Simulation summary

BAs (P6₃/mmc), two-dimensional crystal, 3 layers thick | rev-vdW-DF2 | average nearest-neighbor distance ⟨dNN⟩: 1.958 Å | average interlayer spacing: 3.706 Å
Na₃CuO₂ (R3̄c) | DFT-PBE (remark: doubtful) | hole effective mass (harmonic mean over directions): 3.680 m0
HfTeS, two-dimensional crystal | DFT-r2SCAN | calculated energy band gap: 0.00 eV
zincblende AlAs, point defect Al_{As}⁰, supercell of 54 atoms | DFT-PBEsol (remark: doubtful) | net μ_spin per cell: 2 Bohr magnetons